When the neutral Co vacancy (V_Co) in Co₂Si (Pnma, No. 62) (4c position, (x, y, z) = (0.17, 0.25, 0.56), cobalt-rich environment) is calculated with r2SCAN, the defect formation energy (no ionic relaxation) is 1.34 eV and the Δμ_tot is -1.1 μB.
When β-Ga₂Se₃ (Cc, No. 9) is calculated with r2SCAN, the E_form is -0.70 eV/atom. Measurements on Ga2Se3 (phase not stated) find a formation enthalpy of -406 kJ/mol (298 K, emf cell).
When KAlH₄P₄O₁₄ (010) (P1̄, No. 2) (outermost layer a half layer of KH₂, subsurface O, from the bulk band edges) is calculated with HSE06, the ionization potential (IP) is 7.67 eV.
When a Ti-on-Ta substitution (Ti_Ta) in Sr₄Ta₂O₉ (P6₃/m, No. 176) is calculated with r²SCAN with HSE06 band edges, the no-phonon line energy for electron trapping by the defect in charge state 0 is 4.70 eV, the lattice reorganization energy λ (e⁻ capture, initial q = 0) is 1.61 eV, the mean phonon energy of the q → q − 1 electron-capture transition with q = 0 is 49 meV, the classical barrier for nonradiative electron capture in the 0 charge state is 1.48 eV, the luminescence band maximum for radiative capture of an electron by the defect with charge 0 is 3.09 eV and the emission bandwidth at 300 K for electron capture by a center of charge 0 is 0.77 eV.
When ZnGa₂O₄ (001) (Imma, No. 74) (outermost layer a half layer of Ga₂O₄, subsurface Ga, from the bulk band edges) is calculated with r2SCAN, the ionization potential (IP) is 8.48 eV.
We ran r2SCAN on Cu₃Ta₇O₁₉ (0001) (P6₃/m, No. 176) (outermost layer a half layer of O, subsurface O, from the bulk band edges) and found that its ionization potential (IP) is 7.76 eV.
When the neutral Hf vacancy (V_Hf) in HfMn₆Sn₆ (P6/mmm, No. 191) (Hf-rich) is calculated with r2SCAN, the formation energy E_f is 1.68 eV.
We ran r2SCAN on Nb₃VSe₆ (101̄0) (P6₃22, No. 182) (outermost layer a half layer of Nb₂Se₄, subsurface Nb₂VSe₄) and found that its vacuum work function is 4.53 eV.
We ran r²SCAN with HSE06 band edges on the N vacancy (V_N) in Mg₂InSbN₄ (Pmn2₁, No. 31) (4b site (0.24, 0.83, 0.12), in equilibrium with the compound's decomposition products) (remark: further charges may be stable) and found that its defect formation energy at the valence band maximum (q = +1) is -0.45 eV and its defect formation energy at the valence band maximum (q = 0) is 1.77 eV.
When A15 Mo₃Pt (110) (Pm3̄n, No. 223) (outermost layer a half layer of Pt, subsurface Mo) is calculated with r2SCAN, the surface energy σ is 3.09 J/m^2.
When a random substitutional alloy of Mn₀.₅Sc₀.₅Ni (Pm3̄m, No. 221) is calculated with r2SCAN, the E_form is -0.34 eV/atom.
When layered perovskite Sr₂MoO₄ (101) (outermost layer Sr, subsurface O) is calculated with r2SCAN, the vacuum work function is 2.62 eV.
We ran r²SCAN with HSE06 band edges on a N-on-O substitution (N_O) in HfAs₂O₇ (P2₁/c, No. 14) (4e Wyckoff site, (x, y, z) = (0.46, 0.07, 0.36)) (remark: further charges may be stable) and found that its charge-state transition level (0/2+) referenced to the VBM is 1.94 eV, its charge-state transition level (0/2+) under the CBM is 4.31 eV, its charge-state transition level (1−/0) referenced to the VBM is 3.08 eV and its charge-state transition level (1−/0) under the CBM is 3.17 eV.
When Ba₂IrGe (R3m, No. 160) is calculated with r²SCAN+rVV10, the energy of exfoliation is 35.1 meV/Å^2, the exfoliation energy is 144 meV per atom, the monolayer DOS at E_F is 1.10 per eV per atom, the monolayer WF is 2.72 eV and the net magnetic moment of the monolayer is 0.81 μB per formula unit.
When O on I's site in PtI3 (C2/c) (site 8f at 0.14 0.1 0.12) is calculated with r²SCAN+rVV10 with HSE06 band edges, the zero-phonon line (ZPL) for hole capture at q = -1 is 0.67 eV, the Franck–Condon shift for hole capture at charge -1 is 0.11 eV, the mean phonon energy E_ph for capture of a hole by the -1 charge state is 21 meV, the lower bound on the Huang–Rhys factor S for hole capture in charge state -1 is 5.1, the classical NMP hole-capture barrier (initial charge state -1) is 0.73 eV and the emission peak energy for radiative hole capture in charge state -1 is 0.56 eV.
When ZnScInSe₃ (041) (Cmcm, No. 63) (outermost layer a half layer of ScSe₄, subsurface In, from the bulk band edges) is calculated with r²SCAN+rVV10, the E_vac − E_CBM is 3.52 eV.
When the (010) surface of Na2Cu(SO4)2·2H2O (P21/c) (ending in H over O, from the bulk band edges) is calculated with HSE06, the E_vac − E_CBM is 3.69 eV.
We ran PBE0 on a Mg–Zr defect pair (Mg_Al–Zr_Al) in AlN and found that its pairing energy for (Mg_Al-Zr_Al)• formed from Mg_Al× + Zr_Al• (positive means attraction) is 0.18 eV, its pairing energy for (Mg_Al-Zr_Al)× formed from Mg_Al′ + Zr_Al• (positive means attraction) is 0.62 eV and its pairing energy for (Mg_Al-Zr_Al)′ formed from Mg_Al′ + Zr_Al× (positive means attraction) is 0.16 eV.
We ran r²SCAN with HSE06 band edges on Al on Zn's site in defect chalcopyrite ZnGa2Se4 (I-4) and found that its charge-state transition level (0/1+) referenced to the VBM is 2.49 eV and its charge-state transition level (0/1+) under the CBM is 0.03 eV.
When Li on Si's site in LiSi2N3 (Cmc21) is calculated with r²SCAN with HSE06 band edges, the charge-state transition level (3−/2−) referenced to the VBM is 3.35 eV and the charge-state transition level (3−/2−) under the CBM is 3.15 eV.
We ran r²SCAN with HSE06 band edges on an Al-on-Mg substitution (Al_Mg) in LiMg₂RuH₇ (P6₃/mmc, No. 194) and found that its number of unpaired electrons per defect of charge +1 is 0.00 and its number of unpaired electrons per defect of charge 0 is 1.
We ran r2SCAN on Sr₆CaSn(BO₃)₆ (R3̄, No. 148) and found that its E_form is -2.96 eV/atom.
We ran r2SCAN on a random substitutional alloy of V₀.₂₅Ti₀.₇₅N (Fm3̄m, No. 225) and found that its mean abs. μ_spin in Ti spheres is 0.06 μB and its mean abs. μ_spin in V spheres is 1.33 μB.
We ran r2SCAN on a F–vacancy defect pair (F_O–V_O) in α-quartz GeO₂ (remark: F_O–v_O(+3) may not be converged) and found that its charge-state transition level (1+/3+) referenced to the VBM is 1.24 eV.